Calculated properties

CaHfNi2 (P4/mmm, no. 123) | PET-OMat-S (machine-learned potential) | elastic tensor component C44 27.78 GPa | polycrystalline Poisson's ratio ν (Hill average) 0.290 | longitudinal acoustic velocity (polycrystalline average) 3.934 km s⁻¹ | transverse sound velocity vt of the polycrystalline aggregate 2.138 km s⁻¹ | Debye temperature from elastic constants 270.6 K
CuAlSn2O6 (R3) | HSE06 | elastic tensor component C44 66.85 GPa | polycrystalline Poisson's ratio ν (Hill average) 0.301 | longitudinal acoustic velocity (polycrystalline average) 6.723 km s⁻¹ | transverse sound velocity vt of the polycrystalline aggregate 3.588 km s⁻¹ | Debye temperature from elastic constants 539.2 K
CsYSeTe (R3m, no. 160) | PET-MAD-S 1.6 (machine-learned potential) | elastic tensor component C44 17.93 GPa | polycrystalline Poisson's ratio ν (Hill average) 0.254 | longitudinal acoustic velocity (polycrystalline average) 3.494 km s⁻¹ | transverse sound velocity vt of the polycrystalline aggregate 2.007 km s⁻¹ | Debye temperature from elastic constants 200.8 K
Mg3SnTe4 (P4/mmm, no. 123) | PET-OMat-S (machine-learned potential) | elastic tensor component C44 22.74 GPa | polycrystalline Poisson's ratio ν (Hill average) 0.242 | longitudinal acoustic velocity (polycrystalline average) 3.983 km s⁻¹ | transverse sound velocity vt of the polycrystalline aggregate 2.322 km s⁻¹ | Debye temperature from elastic constants 251.4 K
BaInSnH (P3m1, no. 156) | PET-OMAD-S (machine-learned potential) | elastic tensor component C44 27.22 GPa | polycrystalline Poisson's ratio ν (Hill average) 0.241 | longitudinal acoustic velocity (polycrystalline average) 3.339 km s⁻¹ | transverse sound velocity vt of the polycrystalline aggregate 1.950 km s⁻¹ | Debye temperature from elastic constants 218.5 K
KIrO2 (P63/mmc, no. 194) | PET-OMAD-S (machine-learned potential) | elastic tensor component C44 47.86 GPa | polycrystalline Poisson's ratio ν (Hill average) 0.270 | longitudinal acoustic velocity (polycrystalline average) 5.070 km s⁻¹ | transverse sound velocity vt of the polycrystalline aggregate 2.845 km s⁻¹ | Debye temperature from elastic constants 404.4 K
Sc3CuAl3Ge2 (P-62m, no. 189) | PET-OMAD-S (machine-learned potential) | elastic tensor component C44 72.19 GPa | polycrystalline Poisson's ratio ν (Hill average) 0.269 | longitudinal acoustic velocity (polycrystalline average) 5.912 km s⁻¹ | transverse sound velocity vt of the polycrystalline aggregate 3.322 km s⁻¹ | Debye temperature from elastic constants 429.1 K
KTlPb2Br6 (R3, no. 146) | PET-MAD-S 1.6 (machine-learned potential) | elastic tensor component C44 7.51 GPa | polycrystalline Poisson's ratio ν (Hill average) 0.401 | longitudinal acoustic velocity (polycrystalline average) 2.112 km s⁻¹ | transverse sound velocity vt of the polycrystalline aggregate 0.858 km s⁻¹ | Debye temperature from elastic constants 85.59 K
BaCuInSi2 (I-4m2, no. 119) | PET-OMat-S (machine-learned potential) | elastic tensor component C44 19.15 GPa | polycrystalline Poisson's ratio ν (Hill average) 0.348 | longitudinal acoustic velocity (polycrystalline average) 4.007 km s⁻¹ | transverse sound velocity vt of the polycrystalline aggregate 1.935 km s⁻¹ | Debye temperature from elastic constants 230.9 K
Ta2Co3Cu (R-3m, no. 166) | SevenNet-l3i5 (machine-learned potential) | elastic tensor component C44 48.97 GPa | polycrystalline Poisson's ratio ν (Hill average) 0.371 | longitudinal acoustic velocity (polycrystalline average) 5.032 km s⁻¹ | transverse sound velocity vt of the polycrystalline aggregate 2.279 km s⁻¹ | Debye temperature from elastic constants 325.5 K
CaCuRuGe2 (I-4m2, no. 119) | PET-OMat-S (machine-learned potential) | elastic tensor component C44 48.72 GPa | polycrystalline Poisson's ratio ν (Hill average) 0.315 | longitudinal acoustic velocity (polycrystalline average) 4.679 km s⁻¹ | transverse sound velocity vt of the polycrystalline aggregate 2.434 km s⁻¹ | Debye temperature from elastic constants 309.7 K
In4PAs2Sb (P-42m) | LDA | elastic tensor component C44 35.16 GPa | polycrystalline Poisson's ratio ν (Hill average) 0.303 | theoretical Vickers hardness (Hv, empirical model) 4.035 GPa | longitudinal acoustic velocity (polycrystalline average) 4.092 km s⁻¹ | transverse sound velocity vt of the polycrystalline aggregate 2.175 km s⁻¹ | Debye temperature from elastic constants 238.3 K